Simulation summary

compound & symmetry & case & method & remark & result \\
\hline
(1 1 0) cubic Ir$_6$Sr$_4$O$_{19}$ surface & I23, #197 & terminated by SrO (out of SrO$_2$) over IrO$_2$ & r2SCAN & - & electron work function 5.39 eV \\
orthorhombic Ga$_5$As$_3$Se$_3$ & Pmm2, #25 & Ga monovacancy (VGa), Wyckoff position 1a (0, 0, 0) & r2SCAN+rVV10 with HSE06 band edges & further charges may be stable & E$_{ZPL}$ (electron capture, initial charge +1) 0.84 eV; reorganisation energy λ for electron capture by a centre of charge +1 0.62 eV; average phonon energy for electron capture in charge state +1 8 meV; Huang–Rhys factor (lower bound) for electron capture in the +1 charge state 72.9; classical ΔE$_b$ for nonradiative electron capture at charge +1 0.02 eV \\
(1 1 1) orthorhombic Cu$_4$CaSr$_3$O$_8$ surface & Pmmm, #47 & terminated by half a layer of SrO over CuO, SrO, CuO and CaO, from the bulk band edges & r2SCAN & - & ionization energy 4.39 eV \\
SrLu2O4 & Pnma & F on O's site, site 4c at 0.48 0.25 0.28 & r2SCAN with HSE06 band edges & - & charge-state transition level (+1/0) referenced to the VBM 5.27 eV; charge-state transition level (+1/0) under the CBM 0.03 eV \\